Simulation summary

At the DFT-PBEsol level, HfTaO₄ [P-42₁m, tetragonal] shows a formation energy of -3.01 eV atom⁻¹.